{"compound": "non-crystalline SiO2 with 4.1 surface OH groups per square nanometer", "system": "reaction C5H9O2* + H2O → tBuCOOH + OH* at a full inhibitor layer of pivalic acid (bound by tBuCOOH + OH* → C5H9O2* + H2O; 2.8 per nm²), 1.45 nm² surface unit cell, gas-phase pressure of 10 Pa", "method": "transition-state theory on rev-vdW-DF2//r2SCAN+rVV10", "remark": "r2SCAN+rVV10 missed its lab check on layers' densities and losses; a higher saddle may lie on the way; one patch of a glass that a learned potential made; the slab has a lower form", "Arrhenius activation energy at 250 °C, relative to the adsorbed state [eV]": 0.64, "base-10 logarithm of the unimolecular rate constant from the adsorbed state in s⁻¹ at 250 °C": 4.3, "log kb (base 10, backward reaction, s⁻¹) at 250 °C": 5.4, "log10 of the reaction probability per surface collision at 250 °C": -6.9}
{"compound": "amorphous InGaZnO4 of low density (5.24 g/cm³)", "system": "O atom (neighbours Ga at 1.80 Å (which has 4 O), Zn at 1.92 Å (4 O), In at 2.16 Å (5 O); 3.18 Å from the defect) at an O vacancy holding one H (charge +1; as H on metal; the missing O was bonded to 2 In, 1 Ga and 1 Zn; nearest metals Ga at 1.8 Å, Zn at 2.0 Å, In at 2.5 Å, In at 3.1 Å and In at 3.7 Å)", "method": "HSE06 on r2SCAN geometries", "remark": "such values missed their lab check; a learned potential made the glass", "nuclear quadrupole coupling constant C_Q of ¹⁷O [MHz]": -2.81, "quadrupolar asymmetry": 0.82}
{"compound": "Ru(0001) (clean surface)", "system": "reaction Ru(C6H6)(chd) → C12H13Ru* + H* (by C-H scission; Ru(C6H6)(chd) = (benzene)(1,3-cyclohexadiene)ruthenium) at a full inhibitor layer of (dimethylamino)trimethylsilane (bound by SiMe3(NMe2) → SiC5H14N* + ½ H2; 1.9 per nm²), less one molecule per cell,, 1.57 nm² supercell", "method": "optB88-vdW//r2SCAN+rVV10", "remark": "not checked against measurements", "energy of the adsorbed products relative to the separated reactants [eV]": -2.03}
{"compound": "a 3-atom Pt cluster on Si(100)-(2×1), with one H on each dimer atom", "system": "lowest form found, including any reaction with the surface", "method": "r2SCAN+rVV10", "remark": "may include a change of the surface itself; it reacts with the surface, and a lower structure may well be missing", "shortest Pt-Pt bond length in the cluster [Å]": 2.67, "shortest adsorbate–H(surface) distance [Å]": 1.77, "total Bader charge of the cluster [e]": -3.76, "μ_spin(cluster), Hirshfeld [μB]": 0.0, "adhesion energy of the cluster to the support, without cluster relaxation energy (positive = attractive) [eV]": 11.92}
{"compound": "monoclinic hafnium(IV) oxide", "space_group": "P21/c, No. 14", "system": "substitutional Si on the Hf site adjacent to an O self-interstitial, charge -1, spin 1/2, about C1 symmetry, nucleus: O with 3 Hf at 2.09 to 2.15 Å, 4.45 Å from the atom with the most spin", "method": "PBEsol on HSE06 geometries", "remark": "this charge is never the stable one", "isotropic hyperfine parameter a for ¹⁷O [MHz]": -7.13, "axial component of the ¹⁷O hyperfine tensor, (A∥ − A_iso)/2 [MHz]": -3.37, "¹⁷O quadrupolar coupling constant CQ [MHz]": 0.83, "net spin within the atom's Voronoi cell [electrons]": 0.021}
{"compound": "reaction Ti(N(CH3)2)2Cl2* → Ti(N(CH3)2)Cl2* + N(CH3)2* on Si-terminated C54-TiSi2(111)", "method": "optB88-vdW//rev-vdW-DF2", "remark": "the same calculation in rev-vdW-DF2 missed its lab check", "transition-state energy relative to the adsorbed reactant [eV]": 0.33, "Ea,app (from the gas-phase reactant) [eV]": -1.49}
{"compound": "beta-Si3N4", "space_group": "P63/m", "system": "Sb on N's site, on the N site with 3 Si neighbours at a mean 1.74 Å, net spin 1 μB at charge -1 and 0 μB at charge -2, in a metastable form at charge -2", "method": "DD-r2SCAN", "remark": "it has rearranged away from the named sites; one charge is never the lowest (negative U); such barriers missed their lab check, and real ones can be far lower", "classical electron capture barrier at charge -1 from the configuration coordinate diagram [eV]": 0.01, "Marcus barrier for electron capture in charge state -1 [eV]": 0.00, "Marcus-theory energy barrier to hole capture, initial charge -2 [eV]": 2.12}
{"compound": "CH3OH* → CH2OH* + H* on Mo(110)", "method": "harmonic transition-state theory on RPBE//rev-vdW-DF2", "log10 of the forward rate constant in s⁻¹ at 200 °C": 3.9, "log10 of the forward rate constant in s⁻¹ at 300 °C": 5.3, "log10 of the forward rate constant in s⁻¹ at 400 °C": 6.3, "log10 of the reverse rate coefficient in s⁻¹ per surface site at 300 °C, for unit coverages of the reacting species": 2.7, "log10 of the reactive uptake coefficient per gas-surface collision at T = 300 °C": -8.7}